Computed values

According to DFT-r2SCAN, a Ga atom (bonded to 4 O; 3.68 Å from the defect) at an O vacancy (charge 0; the missing O was bonded to 1 In and 2 Ga; nearest metals Ga at 1.6 Å, In at 1.7 Å, Ga at 1.9 Å, Ga at 3.0 Å and Ga at 3.4 Å) in amorphous ternary oxide containing indium and gallium in a mole ratio of 1 to 2 (remark: such values missed their lab check; a learned potential made the glass) has a C_Q(⁷¹Ga) of 21.0 MHz and a quadrupolar asymmetry of 0.64. At the DFT-r2SCAN level, a Ga atom (bonded to 4 O at 1.82 to 1.87 Å) in amorphous ternary oxide containing indium and gallium in a mole ratio of 1 to 5 (defect-free, quenched sample 7) (remark: such values missed their lab check; a learned potential made the glass) shows a C_Q(⁷¹Ga) of -14.7 MHz and a quadrupolar asymmetry of 0.80. According to DFT-r2SCAN, a Ga atom (bonded to 4 O; 3.97 Å from the defect) at interstitial H (charge +1; as a hydroxyl; nearest metals In at 2.5 Å, In at 2.6 Å, Ga at 2.9 Å, In at 3.2 Å and In at 3.5 Å) in amorphous InGaZnO₄ with a low mass density of 5.53 g cm⁻³ (remark: such values missed their lab check; a learned potential made the glass) has a C_Q(⁷¹Ga) of 14.9 MHz and a quadrupolar asymmetry of 0.14. According to LAK on r²SCAN geometries, a Ga atom (bonded to 4 O; 3.83 Å from the defect) at interstitial H (charge +1; as a hydroxyl; nearest metals Zn at 2.4 Å, Zn at 2.5 Å, Zn at 2.6 Å, Zn at 2.8 Å and Zn at 2.8 Å) in amorphous ternary oxide containing gallium and zinc in a mole ratio of 1 to 5 (remark: such values missed their lab check; a learned potential made the glass; the sign means little, as η is near 1) has a C_Q(⁷¹Ga) of -17.3 MHz.